DFT results

interstitial H at the coincidence interface of RuAl(110) with Ti-terminated TiN(111), most stable interstitial site, one solute atom per 1.64 nm², matched at 13:21 surface cells, rotated by 11.3°, TiN strained by 1.7% and -1.2% / r2SCAN meta-GGA (remark: not checked against measurements; an idealized interface, with no sites tried inside the TiN) / segregation energy, E_seg, with the solute at an interstitial site in bulk RuAl as reference (negative for attraction) -0.63 eV
interstitial carbon at the coincidence boundary between RuAl(110) and the Si-terminated (111) surface of 3C-SiC, one solute per 1.64 nm² of interface, lattice-matched at 13:20 surface cells with a 16.1° twist, mismatch strain of 0.8% and -1.3% taken up by SiC / RPBE (remark: not checked against measurements; an idealized interface, with no sites tried inside the SiC) / E_seg,min (bulk interstitial reference in RuAl, negative = bound) -0.10 eV
carbon incorporated interstitially at the coincidence phase boundary between (110)-oriented RuAl and (0001)-oriented titanium, lowest-energy interstitial site, 1 solute atom per 1.26 nm², 10:18 surface-cell match, 5.3° rotation, Ti strains of -2.2% and -4.2% / r2SCAN meta-GGA (remark: not checked against measurements; an idealized interface, with no sites tried inside the Ti) / segregation energy, E_seg, with the solute at an interstitial site in bulk RuAl as reference (negative for attraction) -1.59 eV
interstitial H at the Σ7 (321)[-111] symmetric tilt grain boundary in CsCl-type RuAl, 1.00 nm² per solute atom / r2SCAN meta-GGA (remark: not checked against measurements) / E_seg,min (bulk interstitial reference in RuAl, negative = bound) -0.45 eV
interstitial H at the coincidence interface of RuAl(110) with Ta-terminated WC-type TaN(0001), one solute per 1.51 nm² of interface, lattice-matched at 6:10 surface cells with a 24.7° twist, mismatch strain of 1.6% and -0.5% taken up by TaN / r2SCAN meta-GGA (remark: not checked against measurements; an idealized interface, with no sites tried inside the TaN) / E_seg,min (bulk interstitial reference in RuAl, negative = bound) -0.42 eV